Q: What does r²SCAN give for NbAl₃ in #139 (D0₂₂, equal biaxial tensile strain within the (100) plane, zero stress along the plane normal) (remark: past the first instability in r2SCAN)?
A: The perpendicular strain ε⊥ at an in-plane biaxial strain of 10% is -6.4 %, the perpendicular strain ε⊥ at an in-plane biaxial strain of 11% is -7.4 %, the perpendicular strain ε⊥ at an in-plane biaxial strain of 12% is -8.8 % and the perpendicular strain ε⊥ at an in-plane biaxial strain of 14% is -17.8 %.

Task: estimate the r²SCAN result for Sn in #141 (β-Sn structure, shear on the (110) plane in the [001] direction, all other stress components relaxed).
Answer: strain along the plane normal under 1.4% shear 0.0 %, strain along the plane normal under 3.5% shear 0.1 % and strain along the plane normal under 7% shear 0.2 %

Q: What does r²SCAN give for GeTe in #160 (polar rhombohedral structure, in biaxial tension in (0001), equal strains in the plane, free along its normal) (remark: past the first instability in r2SCAN)?
A: The perpendicular strain ε⊥ at an in-plane biaxial strain of 15% is -19.4 % and the perpendicular strain ε⊥ at an in-plane biaxial strain of 16% is -20.5 %.

Task: estimate the r²SCAN result for PtAl₂ in #225 (fluorite-type structure, at 2 GPa hydrostatic tension, shear on (001) along [110] with other stresses relaxed, stress and strain relative to the dilated state).
Answer: strain along the plane normal under 1.4% shear 0.0 %, strain along the plane normal under 3.5% shear -0.1 %, strain along the plane normal under 7% shear -0.4 % and strain along the plane normal under 10.5% shear -1.1 %